Task: estimate the r²SCAN result for the (010) surface of KGeF3 [P21/m] (11.2 Å film).
Answer: ionization potential 6.09 eV

Task: estimate the r²SCAN result for the (100) facet of ScIn3AlN5 [Imm2] (3.4 Å film).
Answer: ionization potential 4.69 eV

Q: What does r2SCAN+D3(BJ)-ATM give for the (11-20) facet of MgCd2Zn2Se5 [R3m] (6.2 Å film)?
A: The ionization potential is 5.93 eV.

Task: estimate the HSE06+D3 result for a two-dimensional crystal of ZnAs2F12 [P-1] (1 layer).
Answer: ionization potential 12.53 eV

Task: estimate the LDA result for a sheet of CrSeI [P21/m] (2 layers).
Answer: ionization potential 5.29 eV

Task: estimate the PBEsol result for Bi substituting for Se in a sheet of Sn2S3Se (1 in 6) (remark: doubtful).
Answer: ionization potential 5.88 eV

Q: What does r²SCAN give for the (100) surface of BaMgAsH [P4/nmm] (11.0 Å film)?
A: The ionization potential is 3.88 eV.

Task: estimate the HSE12 result for the (11-20) facet of BaZnOS [P3m1] (6.0 Å film).
Answer: ionization potential 5.31 eV

Task: estimate the r2SCAN+D3(BJ)-ATM result for the (010) surface of In2PAs [Cm] (8.5 Å film).
Answer: ionization potential 5.30 eV

Q: What does HSE06 give for the (10-10) surface of Sr2MgS3 [P-3m1] (14.0 Å film)?
A: The ionization potential is 4.92 eV.

Task: estimate the r2SCAN+D3(BJ)-ATM result for the (100) surface of BaAgBi [P4/nmm] (7.5 Å film).
Answer: ionization potential 3.41 eV

Task: estimate the BEEF-vdW result for the (11-20) facet of NaGeP [P6_3mc] (10.9 Å film).
Answer: ionization potential 3.93 eV